Simulation summary

Ca2PtSi (space group Amm2, orthorhombic) | DFT (PBE) | density 5.09 g/cm³ | E_hull (compound itself excluded from the hull) 43 meV per atom | E_coh per atom 4.25 eV per atom | density of states at the Fermi energy 0.58 per eV per atom
CsRbAu2 (space group Pmmn, orthorhombic) | DFT (PBE) | density 5.27 g/cm³ | E_coh per atom 2.18 eV per atom
BaMnPdAs2 (space group P4/nmm, tetragonal) | r2SCAN meta-GGA | density 6.75 g/cm³ | E_hull (compound itself excluded from the hull) 58 meV per atom | E_coh per atom 3.89 eV per atom | density of states at the Fermi energy 0.20 per eV per atom
NaFe11O16 (space group C2, monoclinic) | r2SCAN+U | density 4.83 g/cm³ | E_hull (compound itself excluded from the hull) 26 meV per atom